r2SCAN predicts that Ca4YScN4 (space group P2/m) has a density of 3.07 g/cm³, an energy relative to competing phases of 64 meV atom⁻¹, a cohesive energy of 4.87 eV/atom and a DOS(E_F) of 0.14 per eV per atom.

r2SCAN gives Be3TeO6 (space group R-3) a density of 3.77 g/cm³, an energy relative to competing phases of 258 meV atom⁻¹ and a cohesive energy of 5.03 eV/atom.

PBEsol predicts that ScTiOs2 intermetallic (space group Fm-3m) has a density of 13.00 g/cm³, an energy relative to competing phases of 45 meV atom⁻¹ and a DOS(E_F) of 0.72 per eV per atom.

r²SCAN+rVV10 gives the barium strontium bismuth fluoride Ba6SrBi3F8 (space group Pbam) a density of 6.07 g/cm³, an energy relative to competing phases of 6 meV atom⁻¹ and a cohesive energy of 4.86 eV/atom.

rev-vdW-DF2 predicts that Y3C12P2 (space group P-3m1) has a density of 3.67 g/cm³, an energy relative to competing phases of 25 meV atom⁻¹ and a DOS(E_F) of 0.18 per eV per atom.

r2SCAN predicts that Sr3La4C14 (space group Immm) has a density of 4.41 g/cm³, a cohesive energy of 6.30 eV/atom and a DOS(E_F) of 0.27 per eV per atom.

r²SCAN+U predicts that FeAsO4 (space group P2/c) has a density of 5.56 g/cm³. In experiments on FeAsO4 (monoclinic, P21/c), the density is 4.32 g/cm³ (single crystal, specific gravity).

rev-vdW-DF2 predicts that Ba3BiC3H3TeIF6 (space group P3) (no spin) has a density of 5.08 g/cm³.

r2SCAN gives FeCo4Al intermetallic (space group C2/m) a density of 7.74 g/cm³, an energy relative to competing phases of 57 meV atom⁻¹, a cohesive energy of 4.72 eV/atom and a DOS(E_F) of 0.73 per eV per atom.

PBEsol gives Pb2Be4O7 (space group P63mc) a density of 7.39 g/cm³ and an energy relative to competing phases of 26 meV atom⁻¹.

r2SCAN predicts that the copper gold tantalum telluride Cu2AuTaTe4 (space group P-42m) has a density of 7.56 g/cm³, an energy relative to competing phases of -7 meV atom⁻¹ and a cohesive energy of 3.84 eV/atom.

r2SCAN predicts that the magnesium manganese germanide MgMnGe (space group Pnma) has a density of 4.25 g/cm³ and a cohesive energy of 3.15 eV/atom.

r²SCAN+U gives the magnesium nickel oxide MgNi2O3 (space group Immm) a density of 5.72 g/cm³ and an energy relative to competing phases of 3 meV atom⁻¹.

r²SCAN+U predicts that V2SiO4 (space group Pmma) has a density of 4.36 g/cm³ and an energy relative to competing phases of 80 meV atom⁻¹.

r2SCAN gives the potassium magnesium chloride K6MgCl8 (space group P6_3/mmc) a density of 1.90 g/cm³, an energy relative to competing phases of 21 meV atom⁻¹ and a cohesive energy of 3.35 eV/atom.

r2SCAN predicts that LaNiGa2 intermetallic (space group I4_1/amd) has a density of 7.08 g/cm³, an energy relative to competing phases of -6 meV atom⁻¹, a cohesive energy of 4.24 eV/atom and a DOS(E_F) of 0.66 per eV per atom.

r²SCAN+rVV10 predicts that the copper indium tin sulfide CuInSn2S4 (space group P2_1) has a density of 4.61 g/cm³, an energy relative to competing phases of 79 meV atom⁻¹ and a cohesive energy of 3.75 eV/atom.

r2SCAN gives the barium lanthanum cerium oxide Ba3La2Ce3O12 (space group P-62m) a density of 6.24 g/cm³ and a cohesive energy of 6.43 eV/atom.

r²SCAN+rVV10 gives Ba3Bi4 (space group P213) a density of 7.11 g/cm³, an energy relative to competing phases of 77 meV atom⁻¹ and a cohesive energy of 3.33 eV/atom.

r²SCAN+rVV10 predicts that the lithium beryllium phosphide LiBeP (space group P4/nmm) has a density of 2.01 g/cm³, an energy relative to competing phases of -127 meV atom⁻¹ and a cohesive energy of 3.68 eV/atom. In the lab, it shows a density of 1.98 g/cm³ (anti-PbFCl type).

r2SCAN gives Cs2TlCuTiTe4 (space group P212121) a density of 5.24 g/cm³, an energy relative to competing phases of -2 meV atom⁻¹ and a cohesive energy of 3.23 eV/atom.

r²SCAN+rVV10 gives Cd2GaSbS2 (space group Cmc2_1) a density of 5.11 g/cm³, an energy relative to competing phases of 41 meV atom⁻¹ and a cohesive energy of 2.99 eV/atom.

r2SCAN predicts that Pd2I3Br (space group P-1) has a density of 5.69 g/cm³, an energy relative to competing phases of 1 meV atom⁻¹ and a cohesive energy of 2.55 eV/atom.

r²SCAN+U predicts that the manganese titanium oxide MnTi2O5 (space group Cc) has a density of 4.37 g/cm³ and an energy relative to competing phases of 32 meV atom⁻¹.